Computed values

bare (0001) face of ruthenium, reaction RuO4 → RuO3* + O* at a full inhibitor layer of pivalic acid (bound by tBuCOOH → C5H9O2* + ½ H2; 3.8 per nm²), less one molecule per cell,, cell footprint 1.57 nm²
functional: optB88-vdW//r2SCAN+rVV10
remark: not checked against measurements; other bonds change too
reaction energy (from the separated reactants to the adsorbed products): -4.78 eV

reaction MoCp(CO)(NO)* → Mo(CO)(NO)* + (Cp)* on Mo(321)
functional: rev-vdW-DF2
remark: this method puts whole depositions too far uphill
reaction energy (each species adsorbed separately): -0.57 eV

methylated amorphous SiO2 (a model of SiOCH), with 2.8 Si-CH3 and 1.4 OH per nm², reaction OH* + pyrrole → NC4H4* + H2O, 1.45 nm² cell
functional: HSE06-D3(BJ)//r2SCAN+rVV10
remark: not checked against measurements; one patch of a glass that a learned potential made; the slab may have a lower form
reaction energy (from the separated reactants to the adsorbed products): -0.04 eV
reaction energy (from the separated reactants to the separated products): 0.30 eV
desorption energy of the gaseous product: 0.34 eV